Simulation summary

yttrium indium nitride Y4InN5 (Immm) / PET-OMat-S (machine-learned potential) / formation enthalpy: -1.37 eV/atom
Mn2ZnS3 (Immm) / DFT (PBEsol) (remark: not the ground state) / formation enthalpy: -0.47 eV/atom